Simulation summary

Within r2SCAN meta-GGA, tetragonal LaNiRuGe2 (#119) is found to have a calculated band gap of 0.0 eV.

Within HSE06 hybrid DFT, monoclinic BiScO4 (#15) is found to have a calculated band gap of 2.5 eV.

tetragonal CuAl3As2Te2 (#115) was studied in HSE06 hybrid DFT, where its calculated band gap equals 1.6 eV.

Sr2GeTe2S2 (P21/m) was studied in HSE06 hybrid DFT, where its calculated band gap equals 1.1 eV.

Ga15AlTe8Se32 (I-4) was studied in HSEsol, where its calculated band gap equals 2.2 eV.

Y3AlO6 (Cmc21) was studied in evGW0, where its calculated band gap equals 7.0 eV.

Within HSE06 hybrid DFT, monoclinic K2Ca2Si2O7 (#12) is found to have a calculated band gap of 5.3 eV.

CaCu5-type SrPt5 was studied in r2SCAN meta-GGA, where its calculated band gap equals 0.0 eV.